Computed values

Task: estimate the rev-vdW-DF2//r2SCAN+rVV10 result for SiH2(NEt2)2 adsorbed on bare Si(100), with buckled dimers (p(2×2)) (coverage 0.42 per nm², reacted: split into SiC4H12N (on Si) and C4H10N (on Si), 1 Si-N bond opened) (remark: the same calculation in r2SCAN+rVV10 missed its lab check; other products may be lower).
Answer: reactive adsorption energy relative to the gas-phase molecule (negative = exothermic) -2.95 eV